LDA+U+SOC run on Cm3CdO4 (Pm-3m) (remark: not the ground state) finished: net spin moment = 2.50 Bohr magnetons per atom
HISS run on GdRu4Sn6 (I-42m), (100) surface, 10.2 Å film finished: net spin moment = 0.86 Bohr magnetons per atom
EV93 run on lanthanum iron fluoride LaFeF6 (Fm-3m) finished: net spin moment = 0.62 Bohr magnetons per atom
PBEsol+U+SOC run on zinc vanadium oxide ZnVO3 (Cmcm) finished: net spin moment = 0.20 Bohr magnetons per atom